First-principles data

* ZrSiO4 (I41/amd, No. 141), V_O-H_i complex, charge -2, C1 symmetry, atom: the defect's H, with 2 Zr, 1 Si and 1 O as neighbours: DFT (r2SCAN) maximum eigenvalue of the atom's 3×3 on-site Hessian block (all other atoms frozen) 10.1 eV/Å², on-site force constant along the intermediate principal axis (all other atoms fixed) 3.89 eV/Å², minimum principal value of the onsite force-constant tensor Φii (all other atoms clamped) 2.88 eV/Å², H − D isotopic difference in harmonic zero-point vibrational energy (ZPVE) 64 meV
* wurtzite GaN (P63mc, No. 186), Cd_Ga-Be_i complex, charge +1, C1 but nearly Cs symmetry, atom: the defect's Be, with 3 N and 5 Ga as neighbours: DFT (r2SCAN) maximum eigenvalue of the atom's 3×3 on-site Hessian block (all other atoms frozen) 23.5 eV/Å², on-site force constant along the intermediate principal axis (all other atoms fixed) 16.6 eV/Å², minimum principal value of the onsite force-constant tensor Φii (all other atoms clamped) 8.47 eV/Å²
* diamond cubic Si (Fd-3m, No. 227), S_Si-Sb_Si complex, charge +1, C3v symmetry, atom: the defect's S, with 3 Si as neighbours: DFT (r2SCAN) maximum eigenvalue of the atom's 3×3 on-site Hessian block (all other atoms frozen) 11.0 eV/Å², on-site force constant along the intermediate principal axis (all other atoms fixed) 10.8 eV/Å², minimum principal value of the onsite force-constant tensor Φii (all other atoms clamped) 3.25 eV/Å²
* HfO2 (Pca21, No. 29), C_O-N_O complex, charge -1, at a 4-fold site of O, C1 symmetry, atom: the defect's N, with 1 C and 4 Hf as neighbours: DFT (r2SCAN) maximum eigenvalue of the atom's 3×3 on-site Hessian block (all other atoms frozen) 24.1 eV/Å², on-site force constant along the intermediate principal axis (all other atoms fixed) 14.7 eV/Å², minimum principal value of the onsite force-constant tensor Φii (all other atoms clamped) 7.43 eV/Å²
* hexagonal La2O3, Si_La-V_O complex, charge +1, at a 4-fold site of O, C1 but nearly Cs symmetry, atom: the defect's Si, with 3 O as neighbours: DFT (r2SCAN) maximum eigenvalue of the atom's 3×3 on-site Hessian block (all other atoms frozen) 25.2 eV/Å², on-site force constant along the intermediate principal axis (all other atoms fixed) 20.9 eV/Å², minimum principal value of the onsite force-constant tensor Φii (all other atoms clamped) 19.4 eV/Å²
* β-Ga2O3 (C2/m, No. 12), Be_Ga-Ti_Ga complex, charge 0, at a 4-fold site of Ga and a 6-fold site of Ga, C1 symmetry, atom: the defect's Be, with 4 O as neighbours: DFT (r2SCAN) maximum eigenvalue of the atom's 3×3 on-site Hessian block (all other atoms frozen) 17.5 eV/Å², on-site force constant along the intermediate principal axis (all other atoms fixed) 12.1 eV/Å², minimum principal value of the onsite force-constant tensor Φii (all other atoms clamped) 5.33 eV/Å²
* zinc-blende InP (F-43m), Be on In's site next to P on In's site, charge -1, Cs symmetry, atom: the defect's Be, with 4 P as neighbours: DFT (r2SCAN) (remark: further local modes may be missing; the cell may be too small) maximum eigenvalue of the atom's 3×3 on-site Hessian block (all other atoms frozen) 6.33 eV/Å², on-site force constant along the intermediate principal axis (all other atoms fixed) 5.98 eV/Å², minimum principal value of the onsite force-constant tensor Φii (all other atoms clamped) 5.90 eV/Å²
* zinc-blende GaAs, Si_As-V_As complex, charge +2, Cs symmetry, atom: the defect's Si, with 4 Ga as neighbours: DFT (r2SCAN) maximum eigenvalue of the atom's 3×3 on-site Hessian block (all other atoms frozen) 15.0 eV/Å², on-site force constant along the intermediate principal axis (all other atoms fixed) 14.1 eV/Å², minimum principal value of the onsite force-constant tensor Φii (all other atoms clamped) 9.24 eV/Å²
* bixbyite In2O3, C_O-F_O complex, charge -1, C1 symmetry, atom: the defect's C, with 4 In as neighbours: DFT (r2SCAN) maximum eigenvalue of the atom's 3×3 on-site Hessian block (all other atoms frozen) 23.2 eV/Å², on-site force constant along the intermediate principal axis (all other atoms fixed) 16.8 eV/Å², minimum principal value of the onsite force-constant tensor Φii (all other atoms clamped) 13.7 eV/Å²
* sapphire (Al2O3), Cl_O center, charge +1, C2 symmetry, atom: the defect's Cl, with 4 Al and 2 O as neighbours: DFT (r2SCAN) maximum eigenvalue of the atom's 3×3 on-site Hessian block (all other atoms frozen) 30.3 eV/Å², on-site force constant along the intermediate principal axis (all other atoms fixed) 22.0 eV/Å², minimum principal value of the onsite force-constant tensor Φii (all other atoms clamped) 10.1 eV/Å²
* 4H-SiC (P63mc), C on Si's site next to F on C's site, 4H polytype, charge +2, Cs symmetry, atom: the defect's F, with 2 Si as neighbours: DFT (r2SCAN) maximum eigenvalue of the atom's 3×3 on-site Hessian block (all other atoms frozen) 6.66 eV/Å², on-site force constant along the intermediate principal axis (all other atoms fixed) 4.76 eV/Å², minimum principal value of the onsite force-constant tensor Φii (all other atoms clamped) 3.56 eV/Å²
* rutile SnO2, F_O-N_O complex, charge 0, C2v symmetry, atom: the defect's F, with 3 Sn as neighbours: DFT (r2SCAN) maximum eigenvalue of the atom's 3×3 on-site Hessian block (all other atoms frozen) 13.4 eV/Å², on-site force constant along the intermediate principal axis (all other atoms fixed) 5.17 eV/Å², minimum principal value of the onsite force-constant tensor Φii (all other atoms clamped) 2.67 eV/Å²
* molybdenite (MoS2) (P63/mmc, No. 194), O_S-O_S complex, 2H polytype, at the measured lattice, charge 0, D3h symmetry, atom: one of the defect's two O, with 3 Mo and 1 O as neighbours: DFT (r2SCAN) maximum eigenvalue of the atom's 3×3 on-site Hessian block (all other atoms frozen) 19.4 eV/Å², on-site force constant along the intermediate principal axis (all other atoms fixed) 12.1 eV/Å², minimum principal value of the onsite force-constant tensor Φii (all other atoms clamped) 11.9 eV/Å²
* zinc-blende CdTe (F-43m), Cl on Te's site next to interstitial H, charge 0, Cs symmetry, atom: the defect's H, with 2 Cd as neighbours: DFT (r2SCAN) maximum eigenvalue of the atom's 3×3 on-site Hessian block (all other atoms frozen) 7.64 eV/Å², on-site force constant along the intermediate principal axis (all other atoms fixed) 1.48 eV/Å², minimum principal value of the onsite force-constant tensor Φii (all other atoms clamped) 0.73 eV/Å², H − D isotopic difference in harmonic zero-point vibrational energy (ZPVE) 45 meV
* cubic Y2O3 (Ia-3, No. 206), Zr_Y-O_i complex, charge -2, C1 symmetry, atom: the defect's O, with 1 Zr, 3 Y and 6 O as neighbours: DFT (r2SCAN) maximum eigenvalue of the atom's 3×3 on-site Hessian block (all other atoms frozen) 17.9 eV/Å², on-site force constant along the intermediate principal axis (all other atoms fixed) 14.8 eV/Å², minimum principal value of the onsite force-constant tensor Φii (all other atoms clamped) 10.3 eV/Å²
* alpha-quartz SiO2 (P3221), S on O's site next to Zr on Si's site, charge +3, C1 symmetry, atom: the defect's S, with 1 O and 1 Si as neighbours: DFT (r2SCAN) maximum eigenvalue of the atom's 3×3 on-site Hessian block (all other atoms frozen) 34.2 eV/Å², on-site force constant along the intermediate principal axis (all other atoms fixed) 12.5 eV/Å², minimum principal value of the onsite force-constant tensor Φii (all other atoms clamped) 3.46 eV/Å²
* monoclinic ZrO2 (P21/c), C on O's site next to N on O's site, charge +2, at a 3-fold site of O, C1 symmetry, atom: the defect's C, with 1 N and 2 Zr as neighbours: DFT (r2SCAN) maximum eigenvalue of the atom's 3×3 on-site Hessian block (all other atoms frozen) 74.5 eV/Å², on-site force constant along the intermediate principal axis (all other atoms fixed) 10.9 eV/Å², minimum principal value of the onsite force-constant tensor Φii (all other atoms clamped) 5.67 eV/Å²
* MgO (Fm-3m, No. 225), B_Mg center, charge +1, C3v symmetry, atom: the defect's B, with 3 O and 3 Mg as neighbours: DFT (r2SCAN) maximum eigenvalue of the atom's 3×3 on-site Hessian block (all other atoms frozen) 40.7 eV/Å², on-site force constant along the intermediate principal axis (all other atoms fixed) 40.7 eV/Å², minimum principal value of the onsite force-constant tensor Φii (all other atoms clamped) 16.9 eV/Å²
* cubic BAs (F-43m), vacancy of B next to interstitial H, charge 0, C3v symmetry, atom: the defect's H, with 1 As as neighbours: DFT (r2SCAN) maximum eigenvalue of the atom's 3×3 on-site Hessian block (all other atoms frozen) 16.7 eV/Å², on-site force constant along the intermediate principal axis (all other atoms fixed) 1.18 eV/Å², minimum principal value of the onsite force-constant tensor Φii (all other atoms clamped) 1.17 eV/Å², H − D isotopic difference in harmonic zero-point vibrational energy (ZPVE) 58 meV